DFT results

r2SCAN meta-GGA gives an O atom (bonded to 2 Ga and 1 Zn; 3.71 Å from the defect) at an O vacancy holding one H (charge -1; as H on metal; the missing O was bonded to 1 In and 2 Ga; nearest metals Ga at 1.8 Å, Ga at 2.0 Å, Ga at 2.8 Å, In at 3.0 Å and Zn at 3.3 Å) in amorphous InGaZnO_x (In/Ga/Zn molar ratio 1/3/2) (remark: such values missed their lab check; a learned potential made the glass; metals trap two of the electrons, and in HSE06 such forms are almost never as stable as charge +1; includes a lasting rearrangement of the glass) a ¹⁷O quadrupole coupling constant (C_Q) of 5.17 MHz and an asymmetry parameter of the nuclear quadrupole interaction of 0.36. scalar-relativistic Hartree-Fock predicts that an isolated system of one neutral chromium atom and one neutral hafnium atom (lowest electronic state found, head-on collision, by centre-of-mass energy) (remark: not checked against measurements) has a turning-point distance for a collision energy of 300 eV of 0.837 Å, a turning-point distance for a collision energy of 1000 eV of 0.624 Å and a turning-point distance for a collision energy of 3000 eV of 0.4497 Å. HSE06-D3(BJ)//r2SCAN+rVV10 predicts that the reaction As (adatom) + Si (top layer) → As (top layer) + Si (adatom) (incorporation of an adatom) on clean (001) surface of silicon with 2×1 periodicity (2.36 nm² cell) (remark: not checked against measurements) has an E_inc (negative = favorable) of -0.37 eV. r2SCAN on r2SCAN+rVV10 geometries predicts that the reaction Si-C + HCl → Si-Cl + H-C of one molecule with one Si-C bond in organosilicate glass (SiCOH) with CH2 as a quarter of its bridges (modelled as Si32C16O48H32) (at one 1.87 Å bond picked for a low transition state, with the attacked Si bonded to 2 O and 2 C, and the leaving C to 2 H and 2 Si at angles of 109°, 110° and 111° to the bond) (remark: barely checked against measurements; the glass is a bond-switching model; probably about 0.2 eV too low, to judge by coupled cluster on molecules) has an E(TS) − E(free molecule) − E(empty glass) of 1.42 eV and a barrier height from the molecule's lowest-energy configuration adjacent to the bond of 1.70 eV. ωB97M-V/C-PCM//B3LYP-D4 with no outer waters predicts that the aqueous equilibrium [WO3(OH)]⁻ + C6H6O2 ⇌ [WO2(C6H4O2)(OH)(H2O)]⁻ (ligand, in any protonation state: catecholate) (remark: not checked against measurements, and ωB97M-V/SMD's mean absolute error on binding constants is 8.1 log units) has a common logarithm of the reaction equilibrium constant at 25 °C of 6.9. HSE06 hybrid DFT predicts that interstitial H in a stack of amorphous Al2O3 between Mo(110) electrodes with 6.2 more O per nm² (6.8 Å from the electrode's outer plane at interface 1, in the amorphous Al2O3, 8.9×10¹³ per cm²) (remark: one site in one model; a lone defect's would differ; only one void was searched; not checked against measurements) has a defect formation energy at the electrode Fermi level, referenced to H2 molecules of 0.61 eV. RPA+rSE@PBEsol//r2SCAN+rVV10 predicts that HF adsorbed on the fluorinated α-Al2O3(0001) surface with a bridging F density of 15.3 nm⁻² (coverage 0.73 per nm², intact) (remark: not checked against measurements) has an adsorption energy (negative if bound) of -0.13 eV. r2SCAN on HSE06 geometries gives As on Si's site next to interstitial N in diamond cubic Si (Fd-3m) (charge +1, spin 1/2, about C1 symmetry, nucleus: Si with 4 Si at 2.37 to 2.46 Å, 3.3 Å from the atom with the most spin) (remark: this charge is never the stable one; the isotropic part lacks core polarization) a ²⁹Si Fermi contact term of -103 MHz and an anisotropic ²⁹Si hyperfine constant b (A∥ = a + 2b) of -4.43 MHz. r2SCAN meta-GGA gives an Li atom inserted into amorphous MgSiO3 (Fermi level at mid-gap) (remark: not checked against measurements; a learned potential made the glass) a lowest-energy charge state of 1 e. r2SCAN meta-GGA predicts that the F–vacancy complex in platinum (#225) (F next to 12 Pt, including the vacancy's formation, F taken from HF with release of H2) (remark: not checked against measurements; run without spin, though r2SCAN would give the crystal moments) has an energy of solution ΔE_sol (ZPE not included) of 3.09 eV and an E_sol (with ZPE) of 3.00 eV. r2SCAN meta-GGA predicts that an extra Cd atom in amorphous SiO2 (charge +1, mean over cells' lowest sites) (remark: this method missed its lab check; a learned potential made the glass) has a shortest Cd–X distance (X = any atom) of 2.53 Å. PBE0-D3(BJ)/SMD//B3LYP-D4 predicts that the transformation of SiHF2(GeH3) plus H2O2 into SiHF2(OGeH3) plus H2O under aqueous conditions (undissociated molecules at 1 mol/L in pure water, no explicit solvent) (remark: checked against only a few measurements) has a Gibbs free energy change for the reaction at 25 °C of -459.5 kJ/mol. ωB97X-D3(BJ) gives gaseous Ru(O2CH)⁻ (quintet, anion of: (formato)ruthenium) a Hirshfeld atomic charge of Ru of -0.35 e, a Hirshfeld charge on the formato ligand of -0.65 e, a Ru Hirshfeld spin population of 3.86 and a Hirshfeld spin population on the formato ligand of 0.14. r2SCAN+rVV10//rev-vdW-DF2 gives tailed-C7 adsorbed on Rh(211) (tailed-C7: a ring of six bare carbon atoms with a seventh on it) (remark: the same calculation in rev-vdW-DF2 missed its lab check; the slab's lower magnetic state isn't used) a formation energy ΔE_f with respect to gaseous CH4 and H2 of 12.47 eV. r2SCAN-D4//ωB97X-D3(BJ) predicts that the gas-phase dissociative ionization e⁻ + Ir(iPr-amd)(CO)2 → Ir(iPr-amd)(CO)⁺ + CO + 2 e⁻ (iPr-amd: N,N'-diisopropylacetamidinato) (remark: not checked against measurements) has a 0 K thermochemical threshold energy of 9.62 eV. HSE06 on r2SCAN geometries predicts that the 60 Zn atoms in amorphous oxide of In and Zn in the atomic ratio 1:5 (defect-free, quenched sample 1) (remark: such values missed their lab check; a learned potential made the glass) has an absolute zinc-67 quadrupolar coupling C_Q averaged over all zinc atoms of 20.8 MHz, an average absolute nuclear quadrupole coupling constant (C_Q) of ⁶⁷Zn for the 53 sites with 4-fold oxygen coordination of 21.2 MHz and an average absolute nuclear quadrupole coupling constant (C_Q) of ⁶⁷Zn for the 7 sites with 5-fold oxygen coordination of 17.8 MHz.